Computed values

formula & symmetry & theory & remark & energy of mixing ΔE_mix (reference states: BAs and GaAs, both in space group F4̄3m) [meV atom⁻¹] \\
\hline
GaBAs₂ & P4̄m2 & DFT-PBE & doubtful: the cell and its end members may not have kept one structure & 191.5 \\